| compound | symmetry | system | functional | remark | result |
|---|---|---|---|---|---|
| α-cristobalite SiO2(101) with 4.9 NH2 per nm² | - | band of the antisymmetric Hf-Cl stretch of Cl bonded to Hf (mixed with the symmetric Hf-N stretch of NH2 bonded to Hf and Si; one mode per cell) at the reacting site after the step N-H* + HfCl4 → N-HfCl3* + HCl, 1.6 nm² cell | DFT (PBEsol) | such values missed their lab check in r2SCAN+rVV10; one of several forms of this termination; the product may have lower forms; less sure, as it couples to atoms that were held | harmonic frequency 309 1/cm |
| amorphous Si$_{3}$N$_{4}$ surface terminated with 4.3 NH$_{2}$ and 4.3 NH groups per nm² | - | band of the bend of NH bonded to two Si (the lower in wavenumber of 2 such; one mode per cell) at the reacting site before the step N-H* + Hf(NMe2)4 → N-Hf(NMe2)3* + HNMe2, in-plane cell area of 1.2 nm² | rev-vdW-DF2 | such values missed their lab check in r2SCAN+rVV10; one small patch, and a learned potential made the glass | harmonic frequency 1050 1/cm |
| Si(001)-2×1 with all other surface sites capped by H | - | band of the antisymmetric deformation of GeH3 bonded to Ge (mixed with the antisymmetric deformation of GeH3 bonded to Si; 2 modes per cell) at the reacting site after the step Ge2H6(g) → GeH3* + GeH3* (at the two atoms of one dimer (bare Si and bare Ge)), in-plane cell area of 2.4 nm² | DFT (PBEsol) | the product may have lower forms | mean harmonic wavenumber weighted by IR intensity 841 1/cm |
| GaN (gallium nitride) | - | pair made of a Be-on-Ga substitution and a P-on-N substitution, charge 0, Cs symmetry, local vibrational mode: the 3rd highest of 6, mostly of atoms other than the defect's Be, in a phonon gap | r2SCAN meta-GGA | its lab check passed, but had no case like this | harmonic vibrational frequency 447 1/cm |
| amorphous InGaZnO4 with 6.9 OH per nm² | - | band of the twist of SiH2 bonded to two O (one mode per cell) at the reacting site after the step O-SiH2(NHtBu)* + H2O → O-SiH2(OH)* + tBuNH2 (earlier: SiH2(NHtBu)2 binds at O-H and loses NHtBu as tBuNH2), 1.2 nm² cell | DFT (PBEsol) | such values missed their lab check in r2SCAN+rVV10; one small patch, and a learned potential made the glass; the product may have lower forms | harmonic frequency 736 1/cm |
| pristine Ru(0001) | - | band of the antisymmetric C-H stretch of CH3 bonded to Si (2 modes per cell) at the reacting site before the step SiMe3* → SiMe2* + Me* (earlier: SiMe3(NMe2) dissociates at its bond to NMe2), in-plane cell area of 1.0 nm² | r²SCAN+rVV10 | such values missed their lab check in r2SCAN+rVV10 | mean harmonic wavenumber weighted by IR intensity 3080 1/cm; ν$_{anh}$ (Morse estimate) 2951 1/cm; vibrational wavenumber in the harmonic approximation with hydrogen exchanged for deuterium 2277 1/cm |
| pristine Mo(110) | - | band of the antisymmetric C-H stretch of CH3 bonded to O (2 modes per cell) at the reacting site before the step OMe* → H2C=O* + H* (earlier: OMe is adsorbed alone), in-plane cell area of 1.1 nm² | rev-vdW-DF2 | such values missed their lab check in r2SCAN+rVV10 | mean harmonic wavenumber weighted by IR intensity 3015 1/cm |
| hydroxylated m-HfO$_{2}$(-111) (2.3 terminal OH and 2.3 μ-OH per nm²) | - | band of the Hf-O stretch of O bonded to Hf and Mo (mixed with the skeletal bend at Mo bonded to five O; the lower in wavenumber of 2 such; 3 modes per cell) at the reacting site after the step O-MoO2Cl* + H2O → O-MoO2(OH)* + HCl (earlier: MoO2Cl2 binds at O-H and loses Cl as HCl), in-plane cell area of 1.3 nm² | DFT (PBEsol) | such values missed their lab check in r2SCAN+rVV10; the product may have lower forms; less sure, as it couples to atoms that were held | mean harmonic wavenumber weighted by IR intensity 363 1/cm |
| hydroxylated α-Al2O3(1-102), with 4.1 terminal OH and 4.1 bridging OH per nm² | - | band of the O-H stretch of OH bonded to three Al (one mode per cell) at the reacting site after the step O-H* + HfCl4 → O-HfCl3* + HCl, 1.2 nm² cell | rev-vdW-DF2 | such values missed their lab check in r2SCAN+rVV10; the product may have lower forms | harmonic frequency 3637 1/cm |
| molybdenite (molybdenum disulfide) | P6$_{3}$/mmc | pair made of a C-on-S substitution and a N-on-S substitution, 2H polytype, at the measured lattice, charge -1, C3v symmetry, local vibrational mode: the 3rd highest of 4, 2-fold degenerate | r2SCAN meta-GGA | - | harmonic vibrational frequency 642 1/cm; harmonic frequency from the reduced set of displacements used to compare functionals 644 1/cm; ν̃_harm (¹⁴N → ¹⁵N at the defect's N) 622 1/cm |